Sn$_{4}$Hf$_{5}$ in P6$_{3}$/mcm; DFT (r2SCAN); DOS(E$_{F}$) (with SOC): 0.42 per eV per atom
PdPaPN in P4/nmm; DFT (r2SCAN); DOS(E$_{F}$) (with SOC): 1.01 per eV per atom
AuTa$_{14}$S$_{2}$ in R$\bar{3}$; DFT (r2SCAN); DOS(E$_{F}$) (with SOC): 0.68 per eV per atom
Cu2Au2In in C2/m; DFT (r2SCAN); DOS(E$_{F}$) (with SOC): 0.30 per eV per atom
In$_{2}$AuY$_{3}$ in P4/mmm; DFT (r2SCAN); DOS(E$_{F}$) (with SOC): 0.53 per eV per atom
Zn$_{2}$Au$_{2}$MgCa in P$\bar{3}$m1; DFT (r2SCAN); DOS(E$_{F}$) (with SOC): 0.37 per eV per atom
CrGeTe$_{4}$ in Imma; r²SCAN+rVV10; DOS(E$_{F}$) (with SOC): 0.56 per eV per atom
Ba2Sr5Sb3O2 in I4/mmm; r²SCAN+rVV10; DOS(E$_{F}$) (with SOC): 0.40 per eV per atom